Computed values

With PBEsol, we obtain for CaAuGa₆ (P4/mmm) (+1.5% isotropic strain within the (001) plane) (remark: doubtful: the k-mesh, or the interpolation on it, may be too coarse) a mean density of states in a window of roughly ±0.2 eV centred on E_F of 0.300 states/eV per atom.
Calculations on CaMgCu₂As₂ (P-3m1) (constrained to the CaMgCu₂P₂ lattice) with r2SCAN yield a mean density of states in a window of roughly ±0.2 eV centred on E_F of 0.063 states/eV per atom.
Calculations on SrAg₂Si₂ (I4/mmm) (-1% isotropic strain within the (001) plane) with r2SCAN yield a mean density of states in a window of roughly ±0.2 eV centred on E_F of 0.276 states/eV per atom, a strain energy per atom of 1.680 meV per atom and a ⟨σ_∥⟩ (tension positive) of -1.296 GPa.
Calculations on MnPt₃O₆ (Cmmm) with SOGGA (remark: not the ground state) yield a mean density of states in a window of roughly ±0.2 eV centred on E_F of 0.220 states/eV per atom, a spin polarization ratio near the Fermi energy of -6.07 % and a largest atomic spin magnetic moment of 4.331 Bohr magnetons.
Calculations on WSiC2 (P63mc) with r2SCAN yield a mean density of states in a window of roughly ±0.2 eV centred on E_F of 0.423 states/eV per atom.
With LDA, we obtain for TiPd6Bi (P4/mmm) a mean density of states in a window of roughly ±0.2 eV centred on E_F of 0.516 states/eV per atom.
Calculations on MoCo₂NiSi₅ (Cm) (under uniaxial strain of -0.5% in the [001] direction) with OFR2 yield a mean density of states in a window of roughly ±0.2 eV centred on E_F of 0.107 states/eV per atom.
Calculations on simple cubic BaBiO₃ (pressure: 16 GPa) with LAK yield a mean density of states in a window of roughly ±0.2 eV centred on E_F of 0.135 states/eV per atom.